Formula, Symmetry, Method, Result
HfPd5Si, P4/mmm, r2SCAN, imaginary part of the interband dielectric function at 0.5 eV 8.0; imaginary part of the interband dielectric function at 0.75 eV 15; imaginary part of the interband dielectric function at 1 eV 18; imaginary part of the interband dielectric function at 1.25 eV 23; imaginary part of the interband dielectric function at 1.5 eV 25; imaginary part of the interband dielectric function at 2 eV 32
C10H12Br6N4O, Fdd2, r²SCAN+rVV10, computed minimum direct band gap 3.69 eV